First-principles data

HSE06 run on Ag4In in R-3m, (0001) surface, 11.7 Å film (remark: doubtful: it includes the strain energy of another functional's geometry) finished: surface energy = 0.8 J/m2
HSE06 run on NiIn2 in Fddd, (100) surface, 7.9 Å film finished: work function = 4.0 eV
PBEsol run on rhombohedral SnAl₂HgO₆ in R-3 finished: volume = 13 Å³/atom
PBEsol run on L21 SnPd₂Tb finished: density of states within about 0.2 eV of the Fermi level = 2.184 states/eV per atom, mean Fermi velocity = 1.265 10⁵ m/s, spin polarisation near the Fermi level = -75.74 %, largest spin moment on one atom = 5.896 μB
optPBE-vdW run on orthorhombic AlIn₃As₂Sb₂ in Pmm2, substitutional Se on the As site (next to 4 In), 1 out of 8 (remark: doubtful: it includes the strain energy of another functional's geometry) finished: substitution energy = -0.2 eV
r²SCAN run on (100)-oriented tetragonal RhNbBaAs₂ surface in I-4m2, t_film = 12.2 Å finished: mean distance to the nearest neighbour = 2.683 Å, distance between the film's outermost nuclei = 10.55 Å, shortest distance between two atoms = 2.442 Å
r²SCAN+SOC run on TiNb2Ru4Al in R-3m finished: density of states within about 0.4 eV of the Fermi level = 0.545 states/eV per atom
HISS run on YB in Cmcm finished: density of states within about 0.2 eV of the Fermi level = 0.482 states/eV per atom, mean Fermi velocity = 5.173 10⁵ m/s
r²SCAN run on (110)-oriented rutile RuO₂ surface, t_film = 9.5 Å finished: surface energy = 1.4 J/m2
TASK run on Ti2VSi3 in Amm2, (010) surface, 3.7 Å film finished: work function = 4.2 eV
r²SCAN run on (110)-oriented triclinic Pb₇S₅Se₂ surface in P-1, t_film = 8.2 Å finished: surface energy = 0.4 J/m2
HSE06 run on K4CdBr6 in R-3c, neutral K interstitial, 44-atom cell, from the pure elements (remark: doubtful: it includes the strain energy of another functional's geometry) finished: formation energy = 0.4 eV
r²SCAN+rVV10 run on triclinic Al₄Ga₄P₇As in P1, neutral H interstitial, 32-site supercell (remark: doubtful) finished: net spin moment of the cell = 0.333 μB, largest spin moment on one atom = 0.022 μB
r²SCAN+D3(BJ) run on hexagonal SnInCu₆ in P-6m2 finished: formation energy = 0.0 eV/atom
SCAN run on monoclinic ordered Sn₀.₅Si₀.₁₂₅Ge₀.₃₇₅ in Pm, neutral Sn vacancy defect (site 8 of 8), 32-atom cell, μi = μi(pure element) (remark: doubtful: it includes the strain energy of another functional's geometry) finished: formation energy = 0.7 eV
HSE06 run on cubic GaZnCoRh in F-43m, substitutional Hg on the Ga site, 1 out of 8 (remark: doubtful) finished: substitution energy = 2.7 eV